Simulation summary

With harmonic transition-state theory on rev-vdW-DF2, we obtain for CH₃C(CH)CHC(CH₃)CH₂O* → CH₃C(C)CHC(CH₃)CH₂O* + H* on Ru(0001) (remark: this method missed its lab check on barriers) a decadic logarithm of the forward rate coefficient in s⁻¹ at 200 °C of 11.7, a decadic logarithm of the forward rate coefficient in s⁻¹ at 300 °C of 12.0, a decadic logarithm of the forward rate coefficient in s⁻¹ at 400 °C of 12.2 and a log₁₀(k_−1/s⁻¹), reverse step, per site with θ = 1 for each reacting adsorbate, T = 300 °C of 7.8.